{"formula": "zinc blende AlP", "case": "hydrogen interstitial, charge state -1", "xc": "PBEsol", "remark": "rough, as an atom is too loosely held to be harmonic", "on-site spring constant k_min of hydrogen in the most compliant direction [eV/Å²]": 2.1, "intermediate principal value of the onsite force-constant tensor Φii of the hydrogen atom [eV/Å²]": 2.5, "maximum principal value of the onsite force-constant tensor Φii of the hydrogen atom [eV/Å²]": 2.8}